DFT results

- CuAu-ordered GaAs0.5P0.5: RPBE (remark: doubtful: it includes the strain energy of another functional's geometry) energy of mixing from GaAs and GaP in the F-43m structure 9.507 meV/atom